Computed values

[r2SCAN+U shifted to the HSE06 gap] cubic BiFeO6Sr2 (Fm-3m): refractive index at long wavelengths = 2.27, electronic permittivity = 5.14, refractive index at 589 nm = 2.47, onset of direct absorption at 1 per μm = 2.52 eV, theoretical onset above band gap = 1.05 eV, onset of direct absorption at 10 per μm = 3.10 eV
[DFT (r2SCAN)] monoclinic PdRh3Sn4 (Pm): nearest neighbours (Rh–Sn) = 2.62 Å, nearest neighbours (Pd–Sn) = 2.67 Å
[DFT (r2SCAN)] CePt5 (P6/mmm): colour CIELAB (L*) = 85, colour CIELAB (a*) = -2, colour CIELAB (b*) = 4, colour CIELAB (C*) = 4
[r2SCAN+U shifted to the HSE06 gap] trigonal Cl6CsTlU (P-31c): onset of direct absorption at 1 per μm = 3.25 eV, theoretical onset above band gap = 0.07 eV, onset of direct absorption at 10 per μm = 5.43 eV, direct absorption at 589 nm = 0.00 per μm, efficiency of an ideal solar cell 0.5 μm thick by direct absorption = 0.7 %
[r2SCAN+U] monoclinic CuF4Pd (P2_1/c): field gradient Vzz (Cu) = -16.3 ×10²¹ V/m², field gradient's asymmetry (Cu) = 0.08, quadrupole coupling size (Cu) = 86.6 MHz, highest NQR line (Cu) = 43.3 MHz
[DFT (r2SCAN)] tetragonal dimanganese antimonide (P4/nmm): mean interband ε2 from 800 to 2500 nm = 18
[DFT (r2SCAN)] orthorhombic In4MgNi (Cmcm): absorption of a small sphere in water (400 to 700 nm) = 9.8 μm²/μm³, absorption of a small sphere in water (700 to 1350 nm) = 2.8 μm²/μm³
[r2SCAN+rVV10] orthorhombic C2H4AlCl4Cu (Pna2_1): distance to the next valence band = 0.00 eV